Computed values

Q: What does DFT-r2SCAN give for Cd2Hg3Te5 (I-4m2)?
A: The volume per atom is 35.5 A^3/atom.

Task: estimate the DFT-PBEsol result for K2AgAuCl5F (Fmm2).
Answer: formation energy per atom -1.17 eV/atom

Q: What does DFT-r2SCAN give for Ta2Ti3 (C2/m)?
A: The formation energy per atom is 0.10 eV/atom.

Task: estimate the DFT-PBEsol result for LiZnSeH (R-3m).
Answer: volume per atom 15.6 A^3/atom

Q: What does DFT-PBEsol give for Fe2TlO3 (Cmcm)?
A: The volume per atom is 18.0 A^3/atom.

Task: estimate the N12 result for C7H8S (P21).
Answer: calculated lowest direct band-gap energy E_dir 3.793 eV

Task: estimate the DD-RSH-CAM result for calcium orthogermanate (Ama2).
Answer: calculated Eg 6.90 eV

Task: estimate the TPSS result for SnGeO4 (Cmmm) (biaxially strained by -1.2% in the (100) plane).
Answer: conduction-band effective mass 0.20 m₀